Computed values

compound; symmetry; functional; remark; net spin moment [μ_B/atom]
TmAgSe2; P212121; r2SCAN; 4f moments left out; 0.0
LiF·H2O; P2; r2SCAN+rVV10; -; 0.0
Sr2CoMnO5; Ima2; r2SCAN; -; 0.0
Mn3Si; Fm-3m; r2SCAN; -; 0.2
PaNi; Fd-3m; r2SCAN; -; 0.5
Tl2O3; Fddd; r2SCAN; -; 0.0
FeSbO4; I41/a; r2SCAN+U; -; 0.0
LiFeO2; I-42d; PBE; -; 0.0